Computed values

r2SCAN predicts that IrNbZr2 (Ama2) (lattice fixed to that of Ta2NbIr) has an e-ph coupling constant of 0.649 and an electronic MFP λ_e (T = 300 K) of 2.694 nm.
rVV10 gives Mo2NbSe2Te4 (P3m1) ((0001) plane strained biaxially by -4.5%, remaining dimensions unchanged) a density of electronic states g(E) within roughly 0.2 eV on either side of the Fermi level of 0.466 states/eV per atom, a strain energy of 52.36 meV atom⁻¹ and an avg. in-plane stress (+ = tension) of -8.019 GPa.
r2SCAN gives PdMgSrGe2 (I-4m2) (applied [100]–[001] shear of +1.5%) a mean nearest-neighbour (NN) spacing of 2.716 Å, a shortest Ge–neighbor distance in the first coordination shell of 2.509 Å and a maximum distance from Ge to its first-shell neighbors of 2.664 Å.
PET-OMat-S (machine-learned potential) gives CdZn2CoMg2 (C2/m) (remark: without LO-TO splitting) an ω_max(Γ) of 277 cm⁻¹.
r²SCAN+rVV10 gives GeI2 (P3m1) a ρ of 5.085 g/cm^3, a mean nearest-neighbour (NN) spacing of 3.000 Å, a unit-cell parameter a of 4.222 Å, a unit cell dimension c of 20.72 Å and a mean bond length between the Ge site and its 6 nearest neighbours of 3.000 Å.
HLE16 predicts that NiAs-type MgSe (P63/mmc) has a theoretical E_gap of 2.95 eV. Measurements on MgSe (zinc blende, F-43m) find a band gap of 4.05 eV (300 K).
GW (G₀W₀@r²SCAN) predicts that GePtS2Se2 (Imm2) has a theoretical lowest direct band-gap energy E_dir of 1.196 eV.
PET-OMat-S (machine-learned potential) predicts that SnHf2 (Cmmm) ((100) plane strained biaxially by +2%, remaining dimensions unchanged) (remark: without LO-TO splitting) has an ω_max(Γ) of 156 cm⁻¹.
optPBE-vdW gives Hg3GeO4 (P1) (remark: without LO-TO splitting) an ω_max(Γ) of 724 cm⁻¹.
r2SCAN predicts that GaKGeS4 (I-4) has a ρ of 2.833 g/cm^3, a mean nearest-neighbour (NN) spacing of 2.360 Å, a unit-cell parameter a of 6.601 Å, a unit cell dimension c of 8.332 Å and a mean bond length between the Ge site and its 4 nearest neighbours of 2.226 Å.
rVV10 predicts that AsFCl2 (Cm) (4.5 GPa) has a theoretical E_gap of 2.76 eV.
PBEsol predicts that Zn2CdTe3 (Cm) (remark: doubtful) has a low-frequency dielectric constant of 11.7.